| compound | space group | method | remark | highest-frequency Γ mode without LO–TO splitting [cm⁻¹] |
|---|---|---|---|---|
| In5GaN6 | Pmm2 | GFN1-xTB (tight binding) | without LO-TO splitting | 466 |